Computed values

unsupported (001) nanosheet comprising 6 cationic layers of t-HfO₂ (P42/nmc), 3.6 × 3.6 × 5.2 Å cell setting, bare surfaces, lateral lattice parameters relaxed, areas from the unrelaxed slab by r2SCAN+rVV10 (remark: not checked against measurements; the film left that phase as it relaxed, and what it became depends on the search) -> mean bond length of O bound to 2 cations (at the surface) 1.97 Å, mean Bader charge of O bound to 2 cations (at the surface) -1.24 e, mean bond length of O bound to 4 cations (at the surface) 2.20 Å, mean Bader charge of O bound to 4 cations (at the surface) -1.36 e
a free-standing (011) film of 8 cation layers cut from polar orthorhombic (Pca21) ZrO2, polar axis c, in-plane lattice relaxed, with areas as cut, with 1 × (OH⁻ added on the positive face and H⁺ added on the negative face) per 38 Å² cell by r2SCAN+rVV10 (remark: not checked against measurements) -> mean bond length of O bound to 2 cations (at the polarization's negative face) 2.05 Å, mean Bader charge of O bound to 2 cations (at the polarization's negative face) -1.30 e, mean bond length of O bound to 3 cations (at the polarization's negative face) 2.12 Å, mean Bader charge of O bound to 3 cations (at the polarization's negative face) -1.31 e, mean bond length of OH bound to 2 cations (at the polarization's negative face) 2.22 Å, mean Bader charge of OH bound to 2 cations (at the polarization's negative face) -0.72 e
unsupported (001) nanosheet comprising 12 cationic layers of t-Hf₀.₅Zr₀.₅O₂ (P42/nmc), indices defined for lattice constants 3.6, 3.6, 5.2 Å, hafnium and zirconium occupying alternate planes, nothing adsorbed by r2SCAN+rVV10 (remark: not checked against measurements) -> mean bond length of O bound to 2 cations (at the surface) 2.02 Å, mean Bader charge of O bound to 2 cations (at the surface) -1.26 e, mean bond length of O bound to 4 cations (at the surface) 2.24 Å, mean Bader charge of O bound to 4 cations (at the surface) -1.33 e